Simulation summary

[DFT-r2SCAN] Al impurity at the Σ9 (114)[1-10] symmetric tilt grain boundary in face-centered cubic Rh, most stable solute configuration, Γ = 1/1.23 atoms/nm²: distance between the aluminum solute and its closest rhodium neighbor = 2.53 Å, Bader charge on the Al solute atom = 2.07 e, atomic volume of the Al solute (Voronoi) = 14.0 Å3